1. amorphous InGaZnO4 of low density (5.53 g/cm³), Zn atom (bonded to 4 O; 3.67 Å from the defect) at an O vacancy holding one H (charge -1; as H on metal; the missing O was bonded to 3 In and 1 Zn; nearest metals In at 1.7 Å, Zn at 2.0 Å, In at 2.5 Å, In at 2.7 Å and In at 2.8 Å): r²SCAN (remark: not checked against measurements; a learned potential made the glass; it may ionize in a larger cell; metals trap two of the electrons, and in HSE06 such forms are almost never as stable as charge +1; without the cell's charged background, about 0.2 eV higher per unit of positive charge; with the core hole its sign may differ) initial-state ΔBE(Zn 1s) vs. the Zn mean in the defect-free film -0.38 eV, initial-state Zn 1s core-level shift (CLS) from the same atom's binding energy in the pristine structure -0.32 eV